Simulation summary

gaseous Y(OMe), name: methoxoyttrium / CCSD(T)//ωB97X-D3(BJ) (remark: not checked against measurements) / vertical IP 6.13 eV / adiabatic ionisation energy 6.08 eV
gaseous ZrEt4, name: tetraethylzirconium / PBE0-D3(BJ)//ωB97X-D3(BJ) (remark: not checked against measurements) / vertical IP 8.18 eV / adiabatic ionization energy (AIE) including structural rearrangement of the cation 7.05 eV / electron affinity E(optimized neutral) − E(optimized anion) 0.08 eV / first VDE of the corresponding monoanion 0.60 eV
gaseous LaH(OMe)2, name: hydridodimethoxolanthanum / B2GP-PLYP-D3(BJ)//ωB97X-D3(BJ) (remark: not checked against measurements) / vertical IP 8.07 eV / adiabatic ionization energy (AIE) including structural rearrangement of the cation 6.82 eV / EA_vert 0.44 eV / electron affinity E(optimized neutral) − E(optimized anion) 0.51 eV / first VDE of the corresponding monoanion 0.61 eV
gaseous GeCl3, name: trichlorogermyl radical / r²SCAN-D4//ωB97X-D3(BJ) (remark: not checked against measurements) / vertical IP 9.63 eV / adiabatic ionisation energy 8.60 eV / EA_vert 2.77 eV / electron affinity E(optimized neutral) − E(optimized anion) 3.71 eV / first VDE of the corresponding monoanion 4.29 eV
gaseous HfCp2H, name: bis(cyclopentadienyl)hydridohafnium / r²SCAN-D4//ωB97X-D3(BJ) (remark: not checked against measurements) / vertical IP 5.87 eV / adiabatic ionisation energy 5.78 eV
gaseous RuCp(allyl)(CO), name: (allyl)(carbonyl)(cyclopentadienyl)ruthenium / PBE0-D3(BJ)//ωB97X-D3(BJ) (remark: not checked against measurements) / vertical IP 7.65 eV / adiabatic ionisation energy 7.15 eV
gaseous NiCl2(AsH3), name: (arsine)dichloronickel / ωB97M-V//ωB97X-D3(BJ) (remark: not checked against measurements; spin-contaminated) / vertical IP 9.82 eV
gaseous CoCl(CO)2, name: dicarbonylchlorocobalt / PBE0-D3(BJ)//ωB97X-D3(BJ) (remark: not checked against measurements) / vertical IP 9.02 eV / adiabatic ionisation energy 8.63 eV / EA_vert 1.40 eV / electron affinity E(optimized neutral) − E(optimized anion) 1.76 eV / first VDE of the corresponding monoanion 2.02 eV
gaseous TiCp(OH)2, name: (cyclopentadienyl)dihydroxotitanium / r²SCAN-D4//ωB97X-D3(BJ) (remark: not checked against measurements) / vertical IP 6.68 eV / adiabatic ionisation energy 6.58 eV
gaseous Mo(NtBu)2Me, name: bis(tert-butylimido)(methyl)molybdenum / ωB97M-V//ωB97X-D3(BJ) (remark: not checked against measurements) / vertical IP 6.94 eV / adiabatic ionisation energy 6.57 eV / EA_vert 0.90 eV
gaseous AlH(SiH3), name: hydrido(silyl)aluminium / r²SCAN-D4//ωB97X-D3(BJ) (remark: not checked against measurements) / vertical IP 7.57 eV / adiabatic ionisation energy 6.80 eV / EA_vert 0.86 eV / electron affinity E(optimized neutral) − E(optimized anion) 1.36 eV / first VDE of the corresponding monoanion 1.73 eV
gaseous Bi(OMe)2, name: dimethoxobismuth / B2GP-PLYP-D3(BJ)//ωB97X-D3(BJ) (remark: not checked against measurements) / vertical IP 7.50 eV / adiabatic ionisation energy 7.03 eV / EA_vert 1.14 eV / electron affinity E(optimized neutral) − E(optimized anion) 1.45 eV / first VDE of the corresponding monoanion 1.51 eV
gaseous Si(OMe)3(OtBu), name: (tert-butoxy)trimethoxysilane / ωB97M-V//ωB97X-D3(BJ) (remark: not checked against measurements) / vertical IP 10.10 eV / adiabatic ionisation energy 9.18 eV
gaseous Mo(cod), name: (1,5-cyclooctadiene)molybdenum / PBE0-D3(BJ)//ωB97X-D3(BJ) (remark: not checked against measurements) / vertical IP 6.31 eV / EA_vert 0.44 eV
gaseous Pt(CO)4, name: tetracarbonylplatinum / r²SCAN-D4//ωB97X-D3(BJ) (remark: not checked against measurements) / vertical IP 9.34 eV / adiabatic electron affinity (anion is a weakly bound complex of fragments) 0.93 eV / vertical photodetachment energy of the anion (loosely associated fragments) 1.70 eV
gaseous RuO2Br2, name: dibromodioxoruthenium / PBE0-D3(BJ)//ωB97X-D3(BJ) (remark: not checked against measurements) / vertical IP 9.92 eV / adiabatic ionisation energy 9.74 eV / EA_vert 2.99 eV / electron affinity E(optimized neutral) − E(optimized anion) 3.44 eV / first VDE of the corresponding monoanion 3.64 eV
gaseous NiBr(NH2), name: amidobromonickel / PBE0-D3(BJ)//ωB97X-D3(BJ) (remark: not checked against measurements; lacks the spin-orbit correction) / vertical IP 9.48 eV
gaseous GaH(OtBu), name: (tert-butoxo)hydridogallium / CCSD(T)//ωB97X-D3(BJ) (remark: not checked against measurements) / vertical IP 7.70 eV / adiabatic ionisation energy 6.71 eV / EA_vert 1.07 eV / electron affinity E(optimized neutral) − E(optimized anion) 1.56 eV / first VDE of the corresponding monoanion 2.04 eV
gaseous InH(OH), name: hydrido(hydroxo)indium / ωB97M-V//ωB97X-D3(BJ) (remark: not checked against measurements) / vertical IP 8.08 eV / adiabatic ionisation energy 7.08 eV / EA_vert 1.31 eV / electron affinity E(optimized neutral) − E(optimized anion) 1.73 eV / first VDE of the corresponding monoanion 2.13 eV
gaseous InMe(tBu), name: (tert-butyl)(methyl)indium / CCSD(T)//ωB97X-D3(BJ) (remark: not checked against measurements) / vertical IP 6.51 eV / adiabatic ionisation energy 5.68 eV / EA_vert 1.06 eV / electron affinity E(optimized neutral) − E(optimized anion) 1.44 eV / first VDE of the corresponding monoanion 1.62 eV
gaseous InF2(NH2), name: amidodifluoroindium / CCSD(T)//ωB97X-D3(BJ) (remark: not checked against measurements) / vertical IP 10.82 eV / adiabatic ionisation energy 9.86 eV / EA_vert 0.65 eV / electron affinity E(optimized neutral) − E(optimized anion) 1.63 eV / first VDE of the corresponding monoanion 2.89 eV
gaseous SiMeF2, name: difluoro(methyl)silicon / ωB97M-V//ωB97X-D3(BJ) (remark: not checked against measurements) / vertical IP 8.80 eV / adiabatic ionisation energy 7.53 eV / EA_vert 1.02 eV / first VDE of the corresponding monoanion 2.23 eV
gaseous MoO2(NMe2), name: (dimethylamido)dioxomolybdenum / PBE0-D3(BJ)//ωB97X-D3(BJ) (remark: not checked against measurements) / vertical IP 8.31 eV / adiabatic ionisation energy 7.97 eV / EA_vert 1.24 eV / electron affinity E(optimized neutral) − E(optimized anion) 1.40 eV / first VDE of the corresponding monoanion 1.44 eV
gaseous SiMe(OSiH3), name: methyl(siloxo)silicon / B2GP-PLYP-D3(BJ)//ωB97X-D3(BJ) (remark: not checked against measurements) / vertical IP 8.34 eV / adiabatic ionisation energy 7.79 eV / EA_vert 0.10 eV / electron affinity E(optimized neutral) − E(optimized anion) 0.33 eV / first VDE of the corresponding monoanion 0.59 eV
gaseous IrClBr3, name: tribromochloroiridium / r²SCAN-D4//ωB97X-D3(BJ) (remark: not checked against measurements; a ground state's spin is unsure) / vertical IP 8.76 eV / adiabatic ionisation energy 8.53 eV / EA_vert 3.18 eV / electron affinity E(optimized neutral) − E(optimized anion) 4.21 eV
gaseous LaCl3(OMe2), name: trichloro(dimethyl ether)lanthanum / PBE0-D3(BJ)//ωB97X-D3(BJ) (remark: not checked against measurements) / vertical IP 10.13 eV / adiabatic ionisation energy 9.39 eV / electron affinity E(optimized neutral) − E(optimized anion) 0.66 eV / first VDE of the corresponding monoanion 1.24 eV
gaseous TiCp(NH2), name: amido(cyclopentadienyl)titanium / r²SCAN-D4//ωB97X-D3(BJ) (remark: not checked against measurements) / vertical IP 6.09 eV / adiabatic ionisation energy 6.00 eV
gaseous AlCl2(dmp), name: dichloro(3-dimethylaminopropyl)aluminium / r²SCAN-D4//ωB97X-D3(BJ) (remark: not checked against measurements) / vertical IP 9.00 eV / adiabatic ionisation energy 8.11 eV
gaseous GeH2(NCMe), name: (acetonitrile)dihydridogermanium / CCSD(T)//ωB97X-D3(BJ) (remark: not checked against measurements) / vertical IP 7.79 eV / adiabatic ionisation energy 7.15 eV / adiabatic electron affinity (anion is a weakly bound complex of fragments) 0.90 eV / vertical photodetachment energy of the anion (loosely associated fragments) 1.53 eV
gaseous Ru(PhEt)(chd), name: (1,3-cyclohexadiene)(ethylbenzene)ruthenium / B2GP-PLYP-D3(BJ)//ωB97X-D3(BJ) (remark: not checked against measurements) / vertical IP 7.03 eV / adiabatic ionisation energy 6.43 eV
gaseous SbMe2(NHMe), name: dimethyl(methylamido)antimony / PBE0-D3(BJ)//ωB97X-D3(BJ) (remark: not checked against measurements) / vertical IP 8.14 eV / adiabatic ionisation energy 7.38 eV
gaseous As(SiH3)2, name: bis(silyl)arsenic / CCSD(T)//ωB97X-D3(BJ) (remark: not checked against measurements) / vertical IP 8.81 eV / adiabatic ionization energy (AIE) including structural rearrangement of the cation 7.98 eV / EA_vert 2.00 eV / electron affinity E(optimized neutral) − E(optimized anion) 2.21 eV / first VDE of the corresponding monoanion 2.43 eV